Computed values

At the r2SCAN level, a neutral In vacancy (V_In) in NbPt₆In [P4/mmm, No. 123] (cell size N_atoms = 32) shows an average outward relaxation of the first-neighbor shell around the defect of -0.046 Å and a maximum atomic displacement in the host lattice of 0.049 Å.
According to r2SCAN, neutral antisite Fe on the Ga sublattice (Fe_Ga) (next to 10 Fe and 2 Ga) in Fe₅Ga₃ [Cmmm, No. 65] (cell size N_atoms = 32) has an average outward relaxation of the first-neighbor shell around the defect of -0.019 Å and a maximum atomic displacement in the host lattice of 0.049 Å.
According to r2SCAN, a neutral Pd-on-Al antisite in PtPdAgAl [P4mm] (32-atom cell) (remark: doubtful: the result may have an error that comes from the set-up or the analysis) has an average outward relaxation of the first-neighbor shell around the defect of 0.035 Å.
According to r2SCAN, a neutral P vacancy (V_P) in In₆P₂As₃Sb [P2/m, No. 10] (cell size N_atoms = 24) has an average outward relaxation of the first-neighbor shell around the defect of 0.261 Å and a maximum atomic displacement in the host lattice of 0.320 Å.
According to r2SCAN, a neutral Sb vacancy (V_Sb) in Sc₆IrSb₂ [P31m, No. 157] (cell size N_atoms = 27) has an average outward relaxation of the first-neighbor shell around the defect of 0.021 Å and a maximum atomic displacement in the host lattice of 0.219 Å.
At the r2SCAN level, neutral antisite Ga on the Al sublattice (Ga_Al) (site 2 of 3) in GaAlN₂ [Cm, No. 8] (cell size N_atoms = 36) shows an average outward relaxation of the first-neighbor shell around the defect of 0.052 Å and a maximum atomic displacement in the host lattice of 0.059 Å.
According to r2SCAN, a neutral Cu vacancy (V_Cu) (site 4 of 7) in Cu₁₄ZnGe [Amm2, No. 38] (cell size N_atoms = 48) has an average outward relaxation of the first-neighbor shell around the defect of -0.024 Å and a maximum atomic displacement in the host lattice of 0.065 Å.
At the r²SCAN+D3(BJ) level, the neutral vacancy (V_As) in As [P3̄m1, No. 164] (cell size N_atoms = 36) shows an average outward relaxation of the first-neighbor shell around the defect of -0.011 Å and a maximum atomic displacement in the host lattice of 0.099 Å.